- NiAl₂ (001) (#71), 4.0-Å-thick slab: PBE average DOS within approximately ±0.2 eV of the Fermi level 0.771 states/eV per atom